Calculated properties

crystal & symmetry & system & functional & remark & E$_{form}$ [eV] \\
\hline
SrInBi$_2$ & #123 & neutral In interstitial (In$_{i}$), 32-atom supercell, elemental reference states & PBEsol & - & 0.83 \\
ordered GaSe$_{0.625}$S$_{0.375}$ & #156 & neutral Se monovacancy (VSe) (site 2 of 5), 48-atom supercell, elemental reference states & r2SCAN+D3(BJ) & - & 3.02 \\
Rb$_2$AsP$_2$ & #69 & neutral As monovacancy (VAs), 30-atom supercell, elemental reference states & PET-OMat-S+D3(BJ) (machine-learned potential) & - & 1.41 \\
TiNb$_2$WAl$_{12}$ & #35 & neutral Al monovacancy (VAl) (next to 8 Al, 3 Nb and 1 W), 48-atom supercell, elemental reference states & HSE06 & doubtful: it includes the strain energy of another functional's geometry & 2.10 \\